DFT results

We ran rSCAN on monoclinic CdSnGeZnO4 (space group Pm, no. 6) (remark: doubtful: it includes the strain energy of another functional's geometry) and found that its energy of mixing from CdSn2ZnO4 and CdGe2ZnO4 in the Pm structure is 31.23 meV/atom.